First-principles data

When Zn₆SSe₂Te₃ [Aem2] is calculated with GGA-PBEsol, the average volume per atom is 24.5 Å³/atom.